Computed values

crystal; system; functional; remark; Ns↑ − Ns↓ in the atom's PAW sphere [electrons]; atomic p spin population (PAW sphere) [electrons]; d spin density integrated over the atom's PAW sphere [electrons]
low-density amorphous structure of InGaZnO4 at 4.75 grams per cubic centimetre; "Ga atom (neighbours O at 1.80, 1.85 and 1.90 Å; nearest metal Zn at 2.87 Å; 3.84 Å from the defect) with the most spin in its sphere at an O vacancy holding one H (charge 0; as H on metal; the missing O was bonded to 1 Ga and 3 Zn; nearest metals Ga at 1.6 Å, Zn at 1.8 Å, Zn at 2.2 Å, Zn at 3.7 Å and Zn at 3.8 Å)"; HSE06 on r2SCAN geometries; "a learned potential made the glass; this form is never the stable one in HSE06"; 0.095; 0.103; 0.016